Calculated properties

formula	symmetry	system	functional	remark	result
In6P2As3Sb	#1	neutral In vacancy (VIn) (site 6 of 6), 24-atom cell	r²SCAN	-	calculated HOMO-LUMO gap 0.000 eV
Ta3N5	#63	Zr dopant on a Ta site (ZrTa) (site 2 of 2), 1 in 18	HSE06	-	calculated HOMO-LUMO gap 0.000 eV
HfSn3S2Se6	Pm	Te substituting for S (next to 3 Sn), 1 in 8	r²SCAN	-	calculated HOMO-LUMO gap 0.042 eV
rhombohedral LaGaO3	#167	Er dopant on a La site (ErLa), 1 in 6	HSE06	-	calculated HOMO-LUMO gap 5.364 eV; net spin magnetization integrated over the cell 3 μB; maximum atom-resolved spin moment 2.967 μB
AgInSe2	#166	Co dopant on an Ag site (CoAg), 1 in 7	r²SCAN+rVV10	-	calculated HOMO-LUMO gap 0.000 eV
La5Ru3Ga2	I213	-	HSE06	-	calculated HOMO-LUMO gap 0.000 eV
In4P3Sb	#1	neutral P vacancy (VP) (site 1 of 3), 32-atom cell	r²SCAN	doubtful: the moment doesn't fit the electron count, so bands are partly filled on this k-mesh	calculated HOMO-LUMO gap 0.000 eV
PbCdSn2Se4	#47	neutral Pb-on-Se antisite defect (PbSe) (next to 2 Cd and 4 Sn), 32-atom cell	r²SCAN+rVV10	-	calculated HOMO-LUMO gap 0.000 eV